GaIrCoFe (F4̄3m, No. 216), 193Ir Mössbauer spectrum by r²SCAN => Ir Mössbauer shift δ (w.r.t. Ir metal) 0.18 mm/s, nuclear quadrupole splitting of Ir 0.00 mm/s